Formula, Case, Theory, Remark, Mean Born effective charge of Al [e], Mean Born effective charge of Zr [e], Mean Born effective charge of O [e]
"tetragonal (P42/nmc) phase of ZrO2 doped with Al on 12.5% of cation sites, with 3.12% of the O sites vacant for charge compensation", "clamped to the polar phase's (001) plane at -2% biaxial strain, in its own lowest orientation, one quasi-random Zr28Al4O62 cell", r²SCAN+rVV10, "the tetragonal cell is distorted, and is tetragonal only on average", 3.23, 5.29, -2.60